[r2SCAN+rVV10] clean AlN(10-10), reaction C3H8(g) → CH(CH3)2* + H* (dissociative adsorption; CH(CH3)2 goes to the Al atom and H to the N atom) at two bonded surface atoms (bare Al and bare N), 1.23 nm² cell: C-Al distance at the transition state (a bond that the reaction forms) = 2.15 Å, H-N distance at the transition state (a bond that the reaction forms) = 1.42 Å, C-H distance at the transition state (a bond that the reaction breaks) = 1.41 Å, lower bound on the transition state's imaginary frequency = 1426 cm-1